First-principles data

compound; theory; remark; ΔE_f vs. Al(s) and HF(g) [eV]
AlHF adsorbed on the Ru (0001) facet; optB88-vdW//rev-vdW-DF2; the same calculation in rev-vdW-DF2 missed its lab check; -3.49